Computed values

transition-state theory on rev-vdW-DF2//r2SCAN+rVV10 gives bis(ethylcyclopentadienyl)ruthenium adsorbed on a full inhibitor layer of bis(dimethylamino)dimethylsilane (bound by SiMe2(NMe2)2 → SiC6H17N2* + ½ H2; 2.0 per nm²), less one molecule per cell, on clean Mo(110) (1.54 nm² cell, gas at 10 Pa) (remark: not checked against measurements; with estimated vibrations) a log10 of the equilibrium site occupancy (fraction of sites) by the intact molecule at 250 °C, neglecting reactions of 0.0. PBE0-D3(BJ)//ωB97X-D3(BJ) gives the gas-phase electron-impact dissociative ionization HfCl₃(NH₃) + e⁻ → NH₃⁺ + HfCl₃ + 2e⁻ (remark: not checked against measurements) a thermochemical threshold at 0 K of 11.03 eV. r2SCAN+rVV10 predicts that a 4-layer stack of GaS in AbbA BccB AbbA BccB stacking (sites lettered from the bottom, anions in capitals) (remark: not checked against measurements) has an interlayer E_bind (per interface) of 15.55 meV Å⁻², an out-of-plane potential difference (top minus bottom, in vacuum) of -10.1 mV and a vertical electric polarisation P_2D (upwards taken as positive) of -0.089 pC/m. rev-vdW-DF2 predicts that solid Co(C7H10N2)2(C8H5F3NO)2 (C7H10N2 has SMILES CN(C)c1ccncc1, C8H5F3NO has SMILES [O-]C(=Cc1ccccn1)C(F)(F)F) (molecular crystal, space group P-1, 1 formula unit per primitive cell) (remark: this method missed its lab check on differences between like compounds; a free molecule has an imaginary mode) has a ΔZPE of sublimation of -5.7 kJ mol⁻¹. HSE gives N_O in amorphous In-Ga oxide (In:Ga = 1:1) (at an O site originally bonded to Ga at 1.83 Å, In at 2.09 Å, In at 2.10 Å) (remark: a learned potential made the glass; not checked against measurements, and a related check on crystals missed; the RPA puts such levels lower in energy; one site in one model; includes a lasting rearrangement of the glass) a (−1/+1) defect level below the bottom of the conduction band of 1.15 eV. detailed balance with unit sticking on rev-vdW-DF2 predicts that SiHI₃/TiSi(210) (Si termination, lattice parameters b < c < a) (remark: this method missed its lab check on binding energies; an adsorbate has partly split; some starts fell apart, so it may be short-lived) has a lg(k_des/s⁻¹) at T = 200 °C of -6.7, a lg(k_des/s⁻¹) at T = 300 °C of -2.7 and a lg(k_des/s⁻¹) at T = 400 °C of 0.2. DD-PBE0 gives an O vacancy in amorphous In2O3 (180-atom sample no. 1, Fermi level at the conduction band minimum, against ½O2) (remark: a learned potential made the glass; not checked against measurements) a defect formation energy at the lowest-energy site, q = +2 of 1.55 eV and a defect formation energy at the lowest-energy site, q = 0 of 2.34 eV. LAK on r2SCAN geometries gives a Ga atom (bonded to 5 O; 3.92 Å from the defect) at interstitial H (charge -1; as H on metal; nearest metals Zn at 1.7 Å, Zn at 1.8 Å, In at 3.1 Å, In at 3.4 Å and Zn at 3.7 Å) in amorphous InGaZnO4 of low density (5.24 g/cm³) (remark: such values missed their lab check; a learned potential made the glass; the structure isn't a minimum in HSE06; usually not the lowest form at this charge; includes a lasting rearrangement of the glass) a ⁷¹Ga quadrupolar coupling constant C_Q of -14.6 MHz. r2SCAN+rVV10 gives single Ta adatom on a free-standing pristine 1T-PtSe₂ monolayer (at the transition state for passing through) an E_def of the sheet of 5.40 eV. optB88-vdW//rev-vdW-DF2 predicts that Al(C₂H₅)₃Cl* + Cu* → Al(C₂H₅)₂Cl* + Cu(C₂H₅)* on Al-terminated θ-CuAl₂(001) (remark: this method puts whole depositions too far uphill; the surface itself rearranges) has an energy of reaction with all species adsorbed separately of -0.28 eV. r²SCAN predicts that a free-standing 0.95 nm diameter [010] nanowire of TiSi2 [Fddd] (with a the shortest axis and c the longest, 42 atoms per repeat, as Ti14Si28) has a fractional coordination loss 1 − ⟨Z⟩/Z_bulk of the ideal cut (neighbors within 3.06 Å) of 26 % and a fraction of atoms with CN < CN_bulk in the ideal bulk-truncated structure of 71 %. r2SCAN-D4//ωB97X-D3(BJ) predicts that the gas-phase dissociation Mo(NtBu)2Me2 → Mo(NtBu)Me2 + NtBu (remark: not checked against measurements; the double hybrid and the other functionals disagree) has a BDE(0 K) of 5.08 eV. rev-vdW-DF2//r2SCAN+rVV10 gives the reaction [C2H3O2]* + HfCl4 → Cl* + [C2H3O2]HfCl3* at a full inhibitor layer of acetic acid (bound by AcOH → C2H3O2* + ½ H2; 6.8 per nm²) on bare Co(0001) (1.47 nm² cell) (remark: not checked against measurements) a reaction energy from the separated reactants to the adsorbed products of -1.08 eV. CCSD(T)//ωB97X-D3(BJ) gives the gas-phase dissociative ionization e⁻ + AlHMe → AlH⁺ + CH3 + 2 e⁻ (remark: not checked against measurements) a thermochemical threshold at 0 K of 10.20 eV. r2SCAN+rVV10 predicts that the reaction Al-O + NH3 → Al-NH2 + H-O of one molecule with one Al-O bond in non-crystalline Zr₂Al₂O₇ (at one 1.96 Å bond picked as typical, with the attacked Al bonded to 5 O, and the leaving O to 1 Al and 2 Zr at angles of 102° and 139° to the bond) (remark: this method missed its lab check on reaction energies; a learned potential made the glass; other bonds change too; the search is unsure in glasses with a metal; the attacked bond doesn't fully break) has a reaction free energy (25 °C, 1 bar of each gas) of 2.20 eV, a reaction free energy (400 °C, 1 bar of each gas) of 2.87 eV and a reaction free energy (900 °C, 1 bar of each gas) of 3.73 eV. r2SCAN+rVV10 with PBEsol's Born charges and ε∞ gives a rutile TiO₂ supercell of 16 formula units with 1 Ti replaced by Be and another 1 Be added interstitially (lowest arrangement found, stress-free, space group C2/m, the ideal rutile cell's axes a ≤ b, single domain at 0 K and fixed strain) (remark: this method missed its lab check; the rutile cell is partly reconstructed; the rutile cell can't hold a distortion that may lower it; undoped rutile TiO2 comes out much too soft) a mean zero-frequency dielectric permittivity ε(0) of 145, an a-axis static dielectric constant of 80.2, a static dielectric tensor component εbb of 143 and a static dielectric constant along c of 213. RPBE//r2SCAN+rVV10 gives the removal of one surface atom as SiH(g) on 4H-SiC(0001), with one H on each top Si atom, after adsorbing 24.4 O per nm² (0.98 nm² cell) (remark: not checked against measurements; a rebuilt layer, which a real surface needn't reach; an upper bound; on the hexagonally stacked one of this polytype's two terraces) a removal energy at the easiest site found, with any ligands taken from the surface of 9.62 eV. r2SCAN+rVV10 gives the reaction Si-O + HF → Si-F + H-O of one molecule with one Si-O bond in Si₂₇C₁₈O₄₅H₅₄ model of porous organosilicate glass (SiCOH) with two methyls for every three silicon atoms (lowest found in a search over such bonds) (remark: barely checked against measurements; the glass is a bond-switching model; probably about 0.2 eV too low, to judge by coupled cluster on molecules) an E(TS) − E(free molecule) − E(empty glass) of 0.61 eV. LDA on r2SCAN+rVV10 geometries predicts that a free-standing α-Al₂O₃(01-12) thin film (corundum, R-3c, 3 cation layers) (indexed on a 4.8 × 4.8 × 13.0 Å cell, bare) (remark: not checked against measurements) has a surface energy (mean of both faces) of 2.4 J/m², an energy relative to the bulk α (corundum, R-3c) phase of 1214.8 meV per cation and an absolute value of the vacuum-level discontinuity across the film of 1.77 eV. rev-vdW-DF2 gives MoO₂N* → MoON* + O* on the Mo/N-terminated β-Mo₂N(001) surface (remark: this method missed its lab check) a reaction barrier measured from the adsorbed reactant of 1.13 eV. rev-vdW-DF2 gives Br atom transfer from adsorbed SiBr₂Cl₂ to the Si-terminated TaSi₂(10-12) surface, leaving SiBrCl₂* a r(Si···Br) of the scissile bond in the transition structure of 2.36 angstrom, an imaginary frequency of the transition state (magnitude, rigid slab) of 85 cm-1, a net atomic Bader charges summed over the adsorbate in the transition state of -0.21 e and a ΔE_ZPE‡ for the forward reaction of -0.02 eV. ωB97M-V/SMD//B3LYP-D4 with no outer waters gives [NbOF₂(OH)₃]²⁻(aq) (octahedral, singlet) a smallest Wiberg bond order among the Nb–F bonds of 0.35, a max. WBI(Nb–F) of 0.50, a Nb–oxo bond order (Wiberg) of 1.68, a lowest Nb–hydroxide bond order (Wiberg) of 0.67 and a Nb–OH Wiberg bond order (highest value) of 0.69. r2SCAN+rVV10//rev-vdW-DF2 gives the surface dissociation step SiClI₂* + * → SiClI* + I* on Ni/Si-terminated NiSi(111) (remark: not checked against measurements; the surface itself rearranges; a bond is so stretched that an adsorbate may be little more than its pieces) an energy of reaction with all species adsorbed separately of -1.05 eV. r2SCAN+rVV10 gives one Cl2 molecule in 7 at.% F-doped silica glass (SiOF) modeled as Si₃₆F₈O₆₈ (at one cell's bottleneck, in a ring of 11 Si and 11 O atoms, centred 2.14 Å from the nearest atom of the undisturbed glass, closest contact Cl to O 2.73 Å, at the transition state) (remark: the glass is a bond-switching model) a highest harmonic normal-mode frequency of the gas species with the glass network fixed of 560 cm-1, a 2nd highest harmonic frequency of the guest (host atoms fixed) of 210 cm-1, a 3rd largest harmonic wavenumber of the guest species with the host immobilized of 180 cm-1, a 4th largest harmonic wavenumber of the guest species with the host immobilized of 160 cm-1 and a 5th largest harmonic wavenumber of the guest species with the host immobilized of 100 cm-1.